Calculated properties

We ran GGA-PBEsol on tetragonal C1 Hf1 N1 Ti1 (I-4m2) and found that its density of states within about 0.2 eV of the Fermi energy is 0.297 states/eV per atom, its Hill shear modulus is 199.4 GPa, its aggregate Young's modulus Y (VRH) is 479.2 GPa, its C11 is 581.8 GPa, its C12 is 121.8 GPa and its C13 is 110.3 GPa.